{"compound": "Ge5Si2C", "space_group": "Cmm2", "system": "at 4 GPa", "method": "PET-OMat-S (machine-learned potential)", "remark": "without LO-TO splitting", "highest-frequency Γ mode without LO–TO splitting [cm⁻¹]": 610}